Simulation summary

compound  space group  case  method  remark  result
Hf2Ta2C3  P-1  neutral tantalum-on-hafnium antisite defect (Ta_Hf), 35 atoms/cell  r²SCAN  -  density of electronic states g(E) within roughly 0.4 eV on either side of the Fermi level 0.278 states/eV per atom
Pt2Ni2Cu5Al  C2  (100) facet, slab thickness = 4.2 Å  PBEsol  -  density of electronic states g(E) within roughly 0.2 eV on either side of the Fermi level 0.623 states/eV per atom
Sn3Ge2Si  Cm  -  LDA  doubtful: it includes the strain energy of another functional's geometry  heat of formation 0.1 eV atom⁻¹
FeCo5  Cmmm  (010) facet, slab thickness = 5.3 Å  PBEsol  -  net magnetization 1.9 μ_B/atom
Ta3NbMo4  P4/mmm  V substituting for Nb, 1 in 4  r²SCAN  -  lattice parameter a 4.537 angstrom; c-axis lattice parameter 6.417 angstrom; average distance from the dopant site to its 8 nearest neighbors 2.749 angstrom; relative change in volume per atom -0.811 %
SrPd2Ge2  I4/mmm  tantalum substitutional on strontium (Ta_Sr), site fraction 1/5  r²SCAN  -  lattice parameter a 4.338 angstrom; c-axis lattice parameter 10.18 angstrom; average distance from the dopant site to its 18 nearest neighbors 3.379 angstrom; relative change in volume per atom -3.791 %
CuTiZrS4  Imma  -  r2SCAN+D3(BJ)-ATM  -  density of electronic states g(E) within roughly 0.4 eV on either side of the Fermi level 0.454 states/eV per atom
Cd4HgSeTe4  Cm  -  r²SCAN  -  calculated largest energy gap near the Fermi level 0.625 eV; calculated occupied-unoccupied gap 0.625 eV
IrIn  C2/m  (010) facet, slab thickness = 6.7 Å  r²SCAN  -  workfunction 4.7 eV
W4Ni9  R-3m  (10-11) facet, slab thickness = 11.8 Å  r²SCAN  -  surface energy σ 2.8 J m-2
LiInSi2O6 pyroxene  -  (001) facet, slab thickness = 10.1 Å  vdW-DF  -  ionization energy 6.0 eV
Cs2NaMnH6  P-3m1  neutral manganese vacancy (V_Mn), 60-atom host supercell, chemical potentials taken from the elemental phases  r2SCAN+rVV10  -  E_f 1.9 eV
Cs2MgZnAg2S4  C222  -  PBEsol  -  strong-absorption onset (α = 10 μm⁻¹) 3.113 eV; reflectance at 589 nm 19.85 %; real refractive index (589 nm) 2.607; extinction coefficient at 589 nm 0.005; real refractive index (193 nm) 1.856; extinction coefficient at 193 nm 1.555
BaIn4Ge2  P42/mnm  (001) surface, 8.9 Å film  HSE06  -  calculated E_gap 0.0 eV
BiAsSe3  R3m  silicon substitutional on arsenic (Si_As), site fraction 1/7  LDA  -  net μ_spin per cell 0.980 μB; largest atomic spin magnetic moment 0.160 μB
TiPtAl5  P4/mmm  -  LDA  -  density of electronic states g(E) within roughly 0.4 eV on either side of the Fermi level 0.503 states/eV per atom